Simulation summary

Na3NbS4 (I-43m)
functional: PBEsol
hole eff. mass (directional harmonic avg.): 0.808 m_e